{"formula": "substitutionally Si-doped InAlP2 (P-4m2, 1.56% of P sites, 3.4×10²⁰ cm⁻³)", "case": "ordered alloy, periodic array of neutral dopants, at the undoped r2SCAN lattice, no spin-orbit coupling", "xc": "LAK on r²SCAN geometries", "remark": "not checked against measurements", "share of the conduction band edge on Si [%]": 0.3, "spin splitting of the conduction band edge (minority minus majority) [eV]": 0.006}